{"formula": "ZrPdGa2", "sg": "Pnma, No. 62", "xc": "r²SCAN", "minimum Pd–Ga interatomic distance [Å]": 2.54, "minimum Zr–Ga interatomic distance [Å]": 2.85}
{"formula": "YPd4Au3O12", "sg": "Im-3", "xc": "r²SCAN", "minimum Au–O interatomic distance [Å]": 2.03, "minimum Pd–O interatomic distance [Å]": 2.07, "minimum Y–O interatomic distance [Å]": 2.60}
{"formula": "Tl2CeBiS4", "sg": "P2/m, No. 10", "xc": "r2SCAN+rVV10", "minimum Bi–S interatomic distance [Å]": 2.84, "minimum Ce–S interatomic distance [Å]": 2.85, "minimum Tl–S interatomic distance [Å]": 3.21}
{"formula": "La3Mg2RuO9", "sg": "P21/c", "xc": "r²SCAN", "minimum Ru–O interatomic distance [Å]": 1.95, "minimum Mg–O interatomic distance [Å]": 1.99, "minimum La–O interatomic distance [Å]": 2.32}
{"formula": "Cs3In2PuBr9", "sg": "C2/m, No. 12", "xc": "r2SCAN+rVV10", "minimum In–Br interatomic distance [Å]": 2.83, "minimum Pu–Br interatomic distance [Å]": 2.86, "minimum Cs–Br interatomic distance [Å]": 3.64}
{"formula": "Rb2NbBr5Cl", "sg": "I4mm, No. 107", "xc": "r2SCAN+rVV10", "minimum Nb–Cl interatomic distance [Å]": 2.37, "minimum Nb–Br interatomic distance [Å]": 2.53, "minimum Rb–Br interatomic distance [Å]": 3.64}
{"formula": "Pt5GaP", "sg": "P4/mmm, No. 123", "xc": "r²SCAN", "minimum Pt–P interatomic distance [Å]": 2.43, "minimum Pt–Ga interatomic distance [Å]": 2.77}
{"formula": "SrPb2Br6", "sg": "C2/m, No. 12", "xc": "r2SCAN+rVV10", "minimum Pb–Br interatomic distance [Å]": 2.94, "minimum Sr–Br interatomic distance [Å]": 3.05}
{"formula": "Cs2CdZnP2", "sg": "Ibam, No. 72", "xc": "r2SCAN+rVV10", "minimum Zn–P interatomic distance [Å]": 2.53, "minimum Cd–P interatomic distance [Å]": 2.70, "minimum Cs–P interatomic distance [Å]": 3.41}
{"formula": "K2RuO3(OH)2", "sg": "P212121, No. 19", "xc": "r²SCAN", "minimum O–H interatomic distance [Å]": 0.97, "minimum Ru–O interatomic distance [Å]": 1.74, "minimum K–O interatomic distance [Å]": 2.64}
{"formula": "Rb3Li3Sb2", "sg": "R-3m", "xc": "r2SCAN+rVV10", "minimum Li–Sb interatomic distance [Å]": 2.68, "minimum Rb–Sb interatomic distance [Å]": 3.65, "shortest Rb–Rb distance [Å]": 4.04}
{"formula": "Sc7NBr12", "sg": "R-3, No. 148", "xc": "r2SCAN+rVV10", "minimum Sc–N interatomic distance [Å]": 2.23, "minimum Sc–Br interatomic distance [Å]": 2.67}